Computed values

PBE0-D3(BJ)/SMD//B3LYP-D4 run on Si(NHSiH3)2F-NHSiH3 + NH3 reaction in water (Si–N bond breaking, silicon nitride cluster model), 3 additional explicit H₂O, etchant at 1 mol L⁻¹, associative reaction path (remark: this method missed its lab check; ωB97M-V's Si-N barriers are far below those from measured etch rates) finished: ΔG‡(25 °C, largest rise from reactants or any earlier minimum) = 83.9 kJ/mol, decadic logarithm of the Eyring–Polanyi rate per bond in s⁻¹ at 25 °C with etchant at 1 mol dm⁻³ = -1.9
r²SCAN ΔSCF on r²SCAN+rVV10 geometries run on CoSi2(111) (bare, Si-Co-Si termination), C atom (in C2F3O; bonded to O and C, and to Co of the surface) of reacted CF3COOH (split into OH (on Co and Si) and C2F3O (on Co and Si)), θ = 0.91 nm⁻² (remark: not checked against measurements; other products may be lower) finished: C 1s core-level shift relative to C bonded to 2 O and one C in gas-phase CF3COOH after adding the work function of the adsorbate-free surface = -6.09 eV, carbon 1s binding energy shift excluding final-state relaxation (measured from C with 2 O and one C as bonded neighbours in CF3COOH vapour, aligned to the vacuum level by adding the adsorbate-free work function) = -0.79 eV, final-state part of ΔBE(C 1s) vs. C bonded to 2 O and C in CF3COOH(g) (work function Φ of the adsorbate-free surface added) = -5.30 eV
optB88-vdW//rev-vdW-DF2 run on atomic Rh adsorbed on Rh(111) precovered with 3.0 PF3 per nm², 1.01 nm² cell (remark: the same calculation in rev-vdW-DF2 missed its lab check on clean surfaces) finished: formation energy referenced to solid Rh = 1.46 eV, change in adsorption energy relative to the clean surface (positive = weaker binding) = -0.01 eV
CCSD(T)-corrected RPA+rSE//r²SCAN+rVV10 run on NH3 adsorbed on OH-terminated 4H-SiC(0001), with one OH on each top Si atom, intact molecule, surface coverage 1.02 nm^-2 (remark: not checked against measurements; an idealized termination) finished: E_ad (negative values indicate attraction to the surface) = -0.39 eV
r²SCAN+rVV10 run on Ga2O3 (amorphous), reaction Ga-O + H2O → Ga-OH + H-O of one molecule with one Ga-O bond, bond selected as typical, Ga–O distance 1.82 Å, first shell of 4 O for the attacked Ga and 3 Ga for the leaving O, Ga–O–Ga angles involving the bond 119°, 133° (remark: not checked against measurements; a learned potential made the glass; other bonds change too; the search is unsure in glasses with a metal) finished: pre-reaction complex (PRC) formation energy from the free gas molecule and the empty glass host = -0.87 eV
r²SCAN+rVV10 run on rock salt Al0.67Sc0.33N with Mg on 2.08% of the cation sites and Hf on 2.08% of the cation sites, stress-free, one quasi-random Al30Sc16HfMgN48 cell (remark: not checked against measurements) finished: lattice parameter a = 4.231 Å
r²SCAN ΔSCF on r²SCAN+rVV10 geometries run on Cl-covered Si(100)-p(2×1) with all dimers doubly occupied (one Cl per dimer Si), C atom (in C6H10; bonded to 2 H and 2 C; one of 2 alike) of reacted 3-hexyne (turned into C6H10Cl (with Cl from the slab, on Si)), θ = 0.85 nm⁻² (remark: not checked against measurements; other products may be lower) finished: core-level C 1s binding-energy shift (relative to C bonded to 2 H and 2 C in gaseous hexyne) = -1.23 eV, initial-state part of the C 1s shift (relative to C bonded to 2 H and 2 C in gaseous hexyne) = 0.63 eV, final-state (screening) part of the C 1s shift (relative to C bonded to 2 H and 2 C in gaseous hexyne) = -1.86 eV
RPBE ΔSCF on r²SCAN+rVV10 geometries run on Ru(0001)-p(2×2)-O (θ = 1/4, hcp sites), surface O atom (bonded to 3 Ru, and to Mg of the adsorbate; 0.1 Å above the adsorbate-free surface's top heavy atom) beside intact adsorbed MgCp2, θ = 0.99 nm⁻² (remark: its lab check passed, but had no case like this; partly dissociated, with a bond stretched by over 18%) finished: E_B(O 1s) (E_F = 0, calibrated to one experimental line) = 530.47 eV
PBEsol at r²SCAN's lattice run on monoclinic InGaZnO4 in P2/m, magnesium-on-zinc substitution neighboring an oxygen self-interstitial, row-type Ga/Zn arrangement, net charge: +2, defect symmetry: C1 finished: length of the defect's shortest O-O bond = 1.441 Å, mean separation of the defect's magnesium atom from 3 neighbouring oxygen atoms = 1.944 Å
harmonic transition-state theory on r²SCAN+rVV10//rev-vdW-DF2 run on reaction Al(CH3)2(Cp)* → Al(CH3)2* + (Cp)* on Al-terminated Al3Ti(110) (remark: the same calculation in rev-vdW-DF2 missed its lab check on barriers; a reactant or product has no intact minimum) finished: 300 °C reverse rate constant per site at unit coverages, log10(k/s⁻¹) = 4.0
r²SCAN+rVV10 run on wurtzite Al0.67Sc0.33N with 8.33% Mg and 8.33% Hf on the cation sublattice, fully relaxed, one Al24Sc16Hf4Mg4N48 SQS, uniform switching through the layered hexagonal (P6_3/mmc) structure finished: average anion displacement relative to the cations = 0.839 Å, average dynamical charge per anion along the switching path = -3.10 e
transition-state theory on r²SCAN+rVV10 run on non-crystalline HfO2 with 6.7 surface OH groups per square nanometer, reaction [C2H3O2]* + HfCp2Cl2 → Cl* + [C2H3O2]Hf(C5H5)2Cl* (HfCp2Cl2 = dichlorobis(cyclopentadienyl)hafnium) at a full inhibitor layer of acetic acid (bound by AcOH + OH* → C2H3O2* + H2O; 6.7 per nm²), cell footprint 1.19 nm², gas pressure set to 10 Pa (remark: not checked against measurements; a higher saddle may lie on the way; an unconfirmed saddle; in the adsorbed product the ligand only bridges to the surface; one patch of a glass that a learned potential made; with estimated vibrations) finished: log10 of the back-reaction rate constant in s⁻¹ at 250 °C = 10.6
r²SCAN+rVV10 on rev-vdW-DF2 geometries run on bare rutile TiO2(110), ordered monolayer of the thiol C12H26S (R-SH → RS* + H*, R = dodecyl, H* on a surface anion), 2.61 molecules/nm², 1 per cell (remark: this kind of calculation missed its lab check; sensitive to the slab's thickness; such changes were mostly too negative) finished: coating-induced work function change Δφ from the vacuum level shift under flat-band conditions = -0.70 eV
ωB97M-V without VV10//ωB97X-D3(BJ) run on gaseous OsO2Cl, name: chlorodioxoosmium finished: dipole moment = 0.97 D
DD-PBE0 on HSE06 geometries run on diamond (C), substitutional chlorine, charge +1, spin 1, about C2v symmetry, nucleus: C with 4 C at 1.53 to 1.56 Å, 2.55 Å from the atom with the most spin, mean of 2 alike finished: isotropic ¹³C hyperfine coupling constant = 7.39 MHz, ¹³C anisotropic hyperfine parameter b (A∥ = a + 2b) = -0.47 MHz, site spin magnetisation (Voronoi-cell integration) = 0.015 electrons
HSE run on interstitial Si inside the layer in free-standing monolayer 2H-WS2 (remark: the same atoms are lower as another defect; such sites, shapes and spins missed their lab check) finished: net spin polarization N_↑ − N_↓ in the +1 charge state = 1 Bohr magnetons, distance from Si to the nearest S atom, charge state q = +1 = 2.11 Å, atomic charge of Si by Bader partitioning, total charge +1 = 2.39 e, net spin polarization N_↑ − N_↓ in the 0 charge state = 2 Bohr magnetons, distance from Si to the nearest S atom, charge state q = 0 = 2.13 Å, atomic charge of Si by Bader partitioning, total charge 0 = 2.29 e